DFT results

HSE06 gives the (001) surface of Ca3Mg2In2 [Immm] (10.5 Å film) (remark: doubtful: it includes the strain energy of another functional's geometry) a surface energy of 0.59 J m-2. GGA-PBEsol predicts that a (100)-oriented surface of TlSe-type GaInSe$_2$ (thickness t = 12.1 Å) has a surface energy of 0.18 J m-2. SevenNet-l3i5 (machine-learned potential) gives the (010) surface of MnP-type IrSi [Pnma] (8.1 Å film) a surface energy of 1.48 J m-2. PET-OMat-S (machine-learned potential) predicts that a (11-20)-oriented surface of hexagonal GeMg$_4$Rh$_2$Sn [#187] (thickness t = 8.8 Å) has a surface energy of 0.93 J m-2. MACE-MPA-0 (machine-learned potential) predicts that a (110)-oriented surface of monoclinic Ag$_2$O$_2$Pd [#12] (thickness t = 11.3 Å) has a surface energy of 0.99 J m-2. BEEF-vdW predicts that the (010) surface of Ba4TeI4 [C2/m] (9.7 Å film) (remark: doubtful: it includes the strain energy of another functional's geometry) has a surface energy of 0.35 J m-2. GGA-PBEsol predicts that a (100)-oriented surface of tetragonal Co$_2$CrFe [#119] (thickness t = 5.2 Å) (remark: doubtful) has a surface energy of 3.28 J m-2. r²SCAN+SOC predicts that the (10-10) surface of Ti4Nb3Pt2 [P-3m1] (7.7 Å film) has a surface energy of 2.53 J m-2. GGA-PBEsol gives a (11-20)-oriented surface of rhombohedral Mg$_2$RhSr [#160] (thickness t = 6.9 Å) a surface energy of 0.82 J m-2. GGA-PBEsol gives a (101)-oriented surface of tetragonal Co$_2$MoTi$_3$ [#123] (thickness t = 5.7 Å) a surface energy of 2.81 J m-2. GGA-PBEsol gives a (001)-oriented surface of monoclinic Nb$_4$S$_2$Se$_2$Ta [#12] (thickness t = 6.9 Å) a surface energy of 0.93 J m-2. r²SCAN gives a (010)-oriented surface of monoclinic GaPRb [#12] (thickness t = 9.9 Å) a surface energy of 0.40 J m-2. HSE06 predicts that a (010)-oriented surface of monoclinic Br$_2$I$_2$In$_2$Sn [#12] (thickness t = 10.8 Å) has a surface energy of 0.14 J m-2. GGA-PBEsol gives a (110)-oriented surface of tetragonal Pb$_3$SeSn$_2$Te$_4$ [#139] (thickness t = 6.3 Å) a surface energy of 0.18 J m-2. HISS predicts that the (110) surface of RuCoCuAl [F-43m] (8.2 Å film) (remark: doubtful: it includes the strain energy of another functional's geometry) has a surface energy of 1.53 J m-2. GGA-PBEsol gives a (100)-oriented surface of orthorhombic AlGaN$_2$ [#29] (thickness t = 8.2 Å) a surface energy of 2.03 J m-2. PET-OMAD-S (machine-learned potential) predicts that a (110)-oriented surface of cubic MoTa$_3$ [#225] (thickness t = 9.2 Å) has a surface energy of 2.67 J m-2. BLYP+SOC predicts that a (10-10)-oriented surface of hexagonal PtSnU [#189] (thickness t = 12.6 Å) (remark: doubtful: it includes the strain energy of another functional's geometry) has a surface energy of 0.61 J m-2. r²SCAN+rVV10 gives a (110)-oriented surface of tetragonal CrPd$_8$ [#139] (thickness t = 11.6 Å) (remark: not the ground state; doubtful: it includes the strain energy of another functional's geometry) a surface energy of 1.99 J m-2. HSE06 gives a (100)-oriented surface of orthorhombic Ru$_5$V$_3$ [#55] (thickness t = 10.4 Å) (remark: doubtful: it includes the strain energy of another functional's geometry) a surface energy of 3.38 J m-2. GGA-PBEsol gives a (101)-oriented surface of tetragonal CoMo$_2$Ti$_3$ [#123] (thickness t = 11.6 Å) a surface energy of 2.58 J m-2. LDA gives a (110)-oriented surface of cubic tin ditelluride (SnTe$_2$) [#205] (thickness t = 10.6 Å) (remark: doubtful: it includes the strain energy of another functional's geometry) a surface energy of 0.28 J m-2. HSEsol gives a (10-10)-oriented surface of rhombohedral Al$_3$Pd$_4$Zr [#166] (thickness t = 5.0 Å) (remark: doubtful: it includes the strain energy of another functional's geometry) a surface energy of 1.60 J m-2. r²SCAN gives the (100) surface of NaLiSeO4 [I-4] (7.9 Å film) a surface energy of 0.37 J m-2. r²SCAN predicts that a (110)-oriented surface of cubic AgAuGaSc [#216] (thickness t = 4.6 Å) has a surface energy of 1.06 J m-2. r²SCAN predicts that a (001)-oriented surface of orthorhombic AuLa$_2$ [#62] (thickness t = 4.7 Å) has a surface energy of 0.74 J m-2. HSE06 predicts that a (010)-oriented surface of orthorhombic Fe$_5$Ir [#65] (thickness t = 17.3 Å) (remark: doubtful: it includes the strain energy of another functional's geometry) has a surface energy of 1.98 J m-2. PET-OMat-S (machine-learned potential) predicts that a (010)-oriented surface of orthorhombic AgAl$_3$Ti$_2$ [#65] (thickness t = 12.4 Å) has a surface energy of 1.73 J m-2. GGA-PBEsol gives a (100)-oriented surface of orthorhombic AgW$_7$ [#65] (thickness t = 7.9 Å) a surface energy of 3.61 J m-2. vdW-DF-cx gives a (110)-oriented surface of orthorhombic Au$_3$Cu [#47] (thickness t = 6.1 Å) (remark: doubtful: it includes the strain energy of another functional's geometry) a surface energy of 1.64 J m-2. r²SCAN gives a (110)-oriented surface of tetragonal AlMgPt$_2$ [#123] (thickness t = 8.2 Å) a surface energy of 1.58 J m-2. HSE06 gives a (10-10)-oriented surface of hexagonal rhenium trioxide (ReO$_3$) [#191] (thickness t = 6.2 Å) (remark: doubtful: it includes the strain energy of another functional's geometry) a surface energy of 0.97 J m-2.